Simulation summary

* bare Mo(110) slab, reaction Hf(NEtMe)4 → Hf(NEtMe)3* + NEtMe* (Hf(NEtMe)4 = tetrakis(ethylmethylamido)hafnium), 1.12 nm² supercell, gas pressure 10 Pa: transition-state theory on r2SCAN+rVV10 (remark: this method missed its lab check on sticking probabilities; an unconfirmed saddle; crowded by its periodic images; with estimated vibrations) log10 of the first-order pre-exponential factor for reaction of the adsorbed species in s⁻¹ at 250 °C 13.4, decadic logarithm of the rate coefficient in s⁻¹ for reaction out of the adsorbed state at 250 °C 8.5